* Sr2AuSb in Fm-3m: r2SCAN meta-GGA ΔHf -1.1 eV atom⁻¹